Calculated properties

[DFT-r2SCAN] andalusite-type Al₂GeO₅: magnetic moment per atom = 0.0 μB per atom
[DFT-r2SCAN] Al₂GaTa (space group I4/mmm): magnetic moment per atom = 0.0 μB per atom
[r²SCAN+rVV10] As₃Ga₇O₁₈ (space group P2₁/c): magnetic moment per atom = 0.0 μB per atom
[DFT-r2SCAN] B₃HfW₂ (space group Cmcm): magnetic moment per atom = 0.0 μB per atom
[DFT-r2SCAN] KNa2VO4 (space group I-42m): magnetic moment per atom = 0.0 μB per atom
[DFT-r2SCAN] In2GaAlO6 (space group Cm): magnetic moment per atom = 0.0 μB per atom
[DFT-r2SCAN] AlCaPt₂ (space group Cmcm): magnetic moment per atom = 0.0 μB per atom
[r²SCAN+rVV10] ScInSe2 (space group R3m): magnetic moment per atom = 0.0 μB per atom
[DFT-r2SCAN] Ba₄Sb₄Si (space group P4₂/nmc): magnetic moment per atom = 0.0 μB per atom
[r²SCAN+U+rVV10] CuGa₂Ge₄O₁₂ (space group C2) (remark: the magnetic order is undecided): magnetic moment per atom = 0.1 μB per atom
[DFT-r2SCAN] Nb11WB12 (space group Amm2): magnetic moment per atom = 0.0 μB per atom
[DFT-r2SCAN] PdHfS2 (space group P21/m): magnetic moment per atom = 0.0 μB per atom
[DFT-r2SCAN] GaNiSb (space group R3̄m): magnetic moment per atom = 0.0 μB per atom
[DFT-r2SCAN] MgWN2 (space group P21/m): magnetic moment per atom = 0.0 μB per atom
[DFT-r2SCAN] Co₄Fe₇Ga (space group P4/mmm) (remark: the magnetic order is undecided): magnetic moment per atom = 0.0 μB per atom
[r²SCAN+U] B₁₆Bi₈Fe₇O₄₈Pr (space group R3̄) (remark: 4f moments left out): magnetic moment per atom = 0.1 μB per atom
[r²SCAN+rVV10] O₆P₂Ru (space group C2/c): magnetic moment per atom = 0.0 μB per atom
[r²SCAN+rVV10] AgCdTe₃Zn (space group P3̄m1): magnetic moment per atom = 0.0 μB per atom
[DFT-r2SCAN] Cr₂GeO₅ (space group C2/c): magnetic moment per atom = 0.0 μB per atom
[DFT-r2SCAN] YNi4Ge (space group Cmmm): magnetic moment per atom = 0.0 μB per atom
[r²SCAN+rVV10] Au₃Pb₇Pt₇Sc₃Sn₃ThZr₆ (space group R3m): magnetic moment per atom = 0.0 μB per atom
[DFT-r2SCAN] Bi₄Mo₈RbW₁₈ (space group P4/mmm): magnetic moment per atom = 0.0 μB per atom
[DFT-PBEsol] BiInO₃ (space group R3c): magnetic moment per atom = 0.0 μB per atom
[DFT-r2SCAN] Ag₂AlTe₃ (space group Cc): magnetic moment per atom = 0.0 μB per atom
[DFT-r2SCAN] N₉NaSc₉ (space group P4/mmm) (remark: the magnetic order is undecided): magnetic moment per atom = 0.0 μB per atom
[DFT-r2SCAN] AlFeIrTi (space group F4̄3m): magnetic moment per atom = 0.0 μB per atom
[DFT-r2SCAN] CoTc₂TiV₂ (space group Cmmm): magnetic moment per atom = 0.2 μB per atom
[r²SCAN+rVV10] Cl₂NiSiY₂ (space group P3m1) (remark: the magnetic order is undecided): magnetic moment per atom = 0.1 μB per atom
[r²SCAN+rVV10] SnP2O7 (space group P212121): magnetic moment per atom = 0.0 μB per atom
[DFT-r2SCAN] Al₂Zr (space group Fd3̄m): magnetic moment per atom = 0.0 μB per atom
[DFT-HSE06] KSe₂Tl (space group I4/mcm): magnetic moment per atom = 0.0 μB per atom
[r²SCAN+U] FeSbO3 (space group P21/c): magnetic moment per atom = 0.0 μB per atom